DFT results

## Mn3TiBa2As4O2 (Fmmm, No. 69)
PBEsol results
remark: not the ground state
B_0: 75 GPa

## BiAuRb2 (Cmcm, No. 63)
PBEsol results
B_0: 14 GPa

## TaYN2O (Ima2, No. 46)
MACE-MPA-0 (machine-learned potential) results
B_0: 191 GPa

## Al2Si2SO5 (Cm, No. 8)
HISS results
B_0: 152 GPa